Ti2HfZn (I4/mmm) | r²SCAN | mean density of states in a window of roughly ±0.2 eV centred on E_F: 0.912 states/eV per atom | average v_F: 2.256 10⁵ m/s | ħω_p (directional average): 2.678 eV | unscreened plasma energy in the basal plane: 2.710 eV | unscreened plasma frequency along c: 2.612 eV | directionally averaged resistivity–mean free path product: 19.64 10⁻¹⁶ Ω m²
CrPt2Ni2 intermetallic (C2/m), same cell size and shape as WPt2Ni2 | DFT-LDA | mean density of states in a window of roughly ±0.2 eV centred on E_F: 1.312 states/eV per atom | spin polarisation in the vicinity of the Fermi level: 21.71 % | largest single-site spin moment (m_max): 0.983 Bohr magnetons
hcp K | r²SCAN | mean density of states in a window of roughly ±0.2 eV centred on E_F: 0.720 states/eV per atom | average v_F: 8.447 10⁵ m/s | Hill-averaged shear modulus G_H: 1.24 GPa | E_VRH: 3.33 GPa | elastic stiffness coefficient c11: 5.56 GPa | elastic stiffness coefficient c12: 3.60 GPa [expt.: K (bcc, Im-3m): shear modulus = 1.3 GPa, Young's modulus = 3.53 GPa]
MoCd4 (Im-3m) | HISS | mean density of states in a window of roughly ±0.2 eV centred on E_F: 0.231 states/eV per atom | spin polarisation in the vicinity of the Fermi level: -98.95 % | Hill-averaged shear modulus G_H: 18.61 GPa | E_VRH: 48.62 GPa | elastic stiffness coefficient c11: 51.27 GPa | elastic stiffness coefficient c12: 37.03 GPa
magnesium palladium antimonide Mg2Pd3Sb (P-3m1), (0001) in-plane biaxial strain of -2.4% | AM05+SOC | mean density of states in a window of roughly ±0.2 eV centred on E_F: 0.356 states/eV per atom
MnRuBi4 intermetallic (P2/m) | GGA-PBEsol (remark: not the ground state) | mean density of states in a window of roughly ±0.2 eV centred on E_F: 0.616 states/eV per atom | spin polarisation in the vicinity of the Fermi level: -42.39 % | Hill-averaged shear modulus G_H: 38.60 GPa | E_VRH: 98.39 GPa | largest single-site spin moment (m_max): 2.736 Bohr magnetons | Poisson's ratio (Voigt–Reuss–Hill average): 0.275
calcium platinum silicide CaPtSi (P4/nmm) | GGA-PBEsol | mean density of states in a window of roughly ±0.2 eV centred on E_F: 0.572 states/eV per atom | ħω_p (directional average): 4.400 eV | unscreened plasma energy in the basal plane: 5.010 eV | unscreened plasma frequency along c: 2.807 eV | directionally averaged resistivity–mean free path product: 13.64 10⁻¹⁶ Ω m² | resistivity–mean free path product in the basal plane: 10.35 10⁻¹⁶ Ω m²
ordered Ta0.5Nb0.5Pt (C2/m) | vdW-DF2 | mean density of states in a window of roughly ±0.2 eV centred on E_F: 0.982 states/eV per atom
TaMoSi2P2 (P4mm) | HSE | mean density of states in a window of roughly ±0.2 eV centred on E_F: 0.222 states/eV per atom
ZrTiAg intermetallic (I4mm) | rev-vdW-DF2 | mean density of states in a window of roughly ±0.2 eV centred on E_F: 0.757 states/eV per atom | average v_F: 3.125 10⁵ m/s | Hill-averaged shear modulus G_H: 45.33 GPa | E_VRH: 119.9 GPa | elastic stiffness coefficient c11: 173.3 GPa | elastic stiffness coefficient c12: 60.02 GPa
W3Ti intermetallic (Pm-3n) | DFT-LDA | mean density of states in a window of roughly ±0.2 eV centred on E_F: 1.027 states/eV per atom
CaZnBi intermetallic (I4/mmm) | HSE12+SOC | mean density of states in a window of roughly ±0.2 eV centred on E_F: 0.215 states/eV per atom
TiPdNiSn intermetallic (F-43m) | OFR2 | mean density of states in a window of roughly ±0.2 eV centred on E_F: 0.632 states/eV per atom | average v_F: 3.345 10⁵ m/s
TiNi2P2 (P-3m1) | WC (remark: doubtful: the average over energy may be far from the value at the Fermi level itself, and can even change the other way) | mean density of states in a window of roughly ±0.2 eV centred on E_F: 0.793 states/eV per atom
AuPAs (P3m1) | r²SCAN+SOC | mean density of states in a window of roughly ±0.2 eV centred on E_F: 0.378 states/eV per atom
PdCu4 intermetallic (I4/m), uniaxially strained by +0.75% along [001] | r²SCAN+SOC | mean density of states in a window of roughly ±0.2 eV centred on E_F: 0.308 states/eV per atom | E_strain: 0.167 meV per atom | uniaxial stress σ (positive in tension): 0.585 GPa
In2PtAg (P4/mmm) | GGA-PBEsol | mean density of states in a window of roughly ±0.2 eV centred on E_F: 0.285 states/eV per atom | Hill-averaged shear modulus G_H: 15.70 GPa | E_VRH: 44.99 GPa | ħω_p (directional average): 6.774 eV | unscreened plasma energy in the basal plane: 6.671 eV | unscreened plasma frequency along c: 6.976 eV
AuAg2 intermetallic (C2/m) | HSE | mean density of states in a window of roughly ±0.2 eV centred on E_F: 0.222 states/eV per atom
Ti3Mn intermetallic (Immm), under an applied pressure of 3 GPa | HSE | mean density of states in a window of roughly ±0.2 eV centred on E_F: 0.442 states/eV per atom | average v_F: 4.311 10⁵ m/s
Sr2Ni2Si5Ge (Amm2) | r²SCAN | mean density of states in a window of roughly ±0.2 eV centred on E_F: 0.296 states/eV per atom
cobalt nitride Co2N (Pnnm), strained +1.8% in shear between [010] and [100] | GGA-PBEsol | mean density of states in a window of roughly ±0.2 eV centred on E_F: 0.876 states/eV per atom | E_strain: 1.434 meV per atom | shear stress τ: 2.903 GPa
MgYAlSn2 (P3m1), on the lattice of MgYAlGe2 | r²SCAN+SOC | mean density of states in a window of roughly ±0.2 eV centred on E_F: 0.161 states/eV per atom
LaRh2Si2N (I4/mmm) | MS0 | mean density of states in a window of roughly ±0.2 eV centred on E_F: 0.318 states/eV per atom
Rb2KPdCl5F (Cm) | r²SCAN+SOC (remark: doubtful: the average over energy may be far from the value at the Fermi level itself, and can even change the other way) | mean density of states in a window of roughly ±0.2 eV centred on E_F: 0.523 states/eV per atom